Calculated properties

Task: estimate the r2SCAN meta-GGA result for Cu₁₃Mg₃ (space group P4mm).
Answer: mean atomic volume 12.5 Å^3/atom

Task: estimate the r2SCAN meta-GGA result for GaK₂O₄Tl (space group I4̄).
Answer: mean atomic volume 16.9 Å^3/atom

Q: What does r2SCAN meta-GGA give for YbMgF4 (space group C2/c)?
A: The mean atomic volume is 12.7 Å^3/atom.

Q: What does r2SCAN+U+rVV10 give for Cl₉Mn₂Rb₃Sn (space group P3̄m1)?
A: The mean atomic volume is 27.9 Å^3/atom.

Task: estimate the r2SCAN+U result for CoCr₂GaO₆ (space group R3).
Answer: mean atomic volume 9.4 Å^3/atom

Task: estimate the r2SCAN meta-GGA result for Dy₂Ni₃Si₅ (space group Ibam).
Answer: mean atomic volume 14.8 Å^3/atom

Task: estimate the r2SCAN meta-GGA result for KLaO₄Zr (space group P4̄2₁m).
Answer: mean atomic volume 16.1 Å^3/atom

Task: estimate the r2SCAN meta-GGA result for MgCo4Ga5 (space group P4/mmm).
Answer: mean atomic volume 12.9 Å^3/atom

Q: What does r2SCAN+rVV10 give for NbNiSe₂ (space group P2₁/c)?
A: The mean atomic volume is 19.4 Å^3/atom.

Task: estimate the r2SCAN+U result for Br₆LiNaU (space group P3̄1c).
Answer: mean atomic volume 31.3 Å^3/atom

Q: What does r2SCAN meta-GGA give for AlB₂Hf₂Ru₅ (space group P4/mbm)?
A: The mean atomic volume is 13.2 Å^3/atom.

Q: What does r2SCAN+rVV10 give for Au₂Ca₅Sb₅ (space group C2/m)?
A: The mean atomic volume is 27.4 Å^3/atom.